Calculated properties

| compound | symmetry | system | theory | remark | result |
|---|---|---|---|---|---|
| 4H-SiC (P63mc) with Te on 2.78% of the Si sites (1.3×10²¹ cm⁻³) | - | periodic array of neutral dopants, site beside 4 C (quasi-cubic), at the undoped r2SCAN lattice, site symmetry m, no spin-orbit coupling | TASK on r²SCAN geometries | not checked against measurements; another form is close in energy, and other methods may prefer it; one dopant per cell can't show mixed charge states | number of free carriers per dopant in the host's bands 0.00 |
| CoSi2 | #225 | self-supporting film (orientation (111), thickness 1.84 nm), 18 atomic layers, both faces Si-terminated and cut 0.77 Å above the next Co layer, with 8.2 H atoms/nm² adsorbed in an ordered layer on the top face, 300 K, current along [10-1], by projection on atomic spheres | r2SCAN | - | share of the ballistic conductance (layer 18 from the top, Si) 3.4 % |
| Ti-doped tetragonal Hf0.5Zr0.5O2 (P42/nmc) with 6.25% of the cation sites substituted | - | clamped to the polar phase's (001) plane at -2% biaxial strain, in its own lowest orientation, one quasi-random Hf15Zr15Ti2O64 cell | LDA | the same calculation in r2SCAN+rVV10 missed its lab check | energy relative to the polar Pca21 film 28.0 meV per formula unit |
| vacuum-separated ZrO2 (-101) slab containing 8 cation layers and constructed from the monoclinic structure (space group P21/c) | - | with 3 HF taken up on each face per 35 Å² cell | r²SCAN+rVV10 | not checked against measurements | surface stress along the cell's 5.23 Å edge (positive if tensile) 1.69 N/m; surface stress perpendicular to the cell's 5.23 Å edge (positive if tensile) -0.96 N/m; magnitude of the shear surface stress along the cell's 5.23 Å edge 0.00 N/m |
| the gas-phase ion-pair formation e⁻ + ZnCl(NH2) → Zn(NH2)⁺ + Cl⁻ + e⁻ | - | - | PBE0-D3(BJ)//ωB97X-D3(BJ) | not checked against measurements | thermochemical threshold energy at 0 K 9.02 eV |
| BOC(CH3)(CHC(CH3)(O)) adsorbed on the Ir(111) surface | - | - | RPBE//rev-vdW-DF2 | the same calculation in rev-vdW-DF2 missed its lab check; some starts fell apart, so it may be short-lived | formation energy (against BH3(g), H2O(g), CH4(g) and H2(g)) 4.49 eV |
| the gas-phase reaction Al(NMe2) → Al + NMe2 | - | - | a collision-limit estimate on ωB97M-V//PBE0-D3(BJ) | not checked against measurements | log10 of an upper bound on the high-pressure rate constant in s⁻¹ (200 °C) -23.9; log10 of an upper bound on the high-pressure rate constant in s⁻¹ (300 °C) -16.8; log10 of an upper bound on the high-pressure rate constant in s⁻¹ (400 °C) -11.8 |
| the gas-phase ion-pair formation e⁻ + C5Me5H → C10H15⁺ (SMILES [CH2]C1=C(C)C(C)C(C)=C1C) + H⁻ + e⁻ | - | parent molecule: pentamethylcyclopentadiene | ωB97M-V//ωB97X-D3(BJ) | not checked against measurements | thermochemical threshold energy at 0 K 9.51 eV |